DFT results

When cubic Nb₄CN₃ (space group Pm3̄m) (cell parameters taken from Hf₄CN₃) is calculated with PBE, the bulk modulus K is 208 GPa.